BEEF-vdW on rev-vdW-DF2 geometries predicts that an ordered monolayer of the carboxylic acid C13H26O2 (R-COOH → RCOO* + ½ H2, R = dodecyl) on clean TiC(100) surface (coverage 4.29 molecules nm⁻², 2 per surface cell) (remark: not checked against measurements) has a reaction energy per molecule (from the uncoated surface and the gas, negative if favourable) of -1.67 eV and a work function of the uncoated surface of 4.65 eV. r²SCAN+rVV10 on rev-vdW-DF2 geometries predicts that an ordered monolayer of the alkyne C12H5F17 (R-C≡CH → RCC* + ½ H2, R = 1H,1H,2H,2H-perfluorodecyl) on bare Co(0001) surface (coverage 2.72 molecules nm⁻², 1 per surface cell) (remark: not checked against measurements) has a reaction energy per molecule (from the uncoated surface and the gas, negative if favourable) of -2.86 eV and a work function of the uncoated surface of 5.11 eV. rev-vdW-DF2 predicts that an ordered monolayer of the phosphonic acid C11H26NO3P (R-PO(OH)2 → RPO3H* + ½ H2, R = 11-aminoundecyl) on bare Pt(111) (5 molecules per nm², 1 per cell) (remark: not checked against measurements; includes a rearrangement of the surface) has a reaction energy per molecule (from the uncoated surface and the gas, negative if favourable) of -1.73 eV and a reaction energy per area (from the uncoated surface and the gas, negative if favourable) of -8.6 eV/nm². r²SCAN+rVV10 on rev-vdW-DF2 geometries predicts that an ordered monolayer of the carboxylic acid C5H10O2 (R-COOH → RCOO* + ½ H2, R = butyl) on clean RuAl(110) surface (coverage 3.99 molecules nm⁻², 1 per surface cell) (remark: not checked against measurements; r2SCAN+rVV10's magnetism here may be an artefact) has a reaction energy per molecule (from the uncoated surface and the gas, negative if favourable) of -1.63 eV and a work function of the uncoated surface of 4.80 eV. optB88-vdW on rev-vdW-DF2 geometries predicts that an ordered monolayer of the carboxylic acid C7HF5O2 (R-COOH → RCOO* + H*, R = pentafluorophenyl, H* on a surface anion) on clean (101) facet of anatase-phase TiO₂ (coverage 3.45 molecules nm⁻², 2 per surface cell) (remark: not checked against measurements) has a reaction energy per molecule (from the uncoated surface and the gas, negative if favourable) of -2.03 eV. rev-vdW-DF2 gives an ordered monolayer of the thiol C11H24S (R-SH → RS* + ½ H2, R = undecyl) on bare Rh(111) (4.02 molecules per nm², 1 per cell) (remark: not checked against measurements) a reaction energy per molecule (from the uncoated surface and the gas, negative if favourable) of -2.89 eV, a reaction energy per area (from the uncoated surface and the gas, negative if favourable) of -11.6 eV/nm² and a work function of the uncoated surface of 5.47 eV. rev-vdW-DF2 gives an ordered monolayer of the carboxylic acid C12H24O2 (R-COOH → RCOO* + ½ H2, R = undecyl) on clean NiAl(110) surface (coverage 4.33 molecules nm⁻², 1 per surface cell) (remark: not checked against measurements) a reaction energy per molecule (from the uncoated surface and the gas, negative if favourable) of -2.38 eV, a reaction energy per area (from the uncoated surface and the gas, negative if favourable) of -10.3 eV/nm² and a work function of the uncoated surface of 4.95 eV. optB88-vdW on rev-vdW-DF2 geometries gives an ordered monolayer of the thiol C11H25NS (R-SH → RS* + H*, R = 11-aminoundecyl, H* on a surface anion) on bare (001) surface of the monoclinic polymorph of WO₃ (coverage 1.84 molecules nm⁻², 1 per surface cell) (remark: not checked against measurements; protons moved, so the layer isn't quite the equation's product) a reaction energy per molecule (from the uncoated surface and the gas, negative if favourable) of -2.24 eV.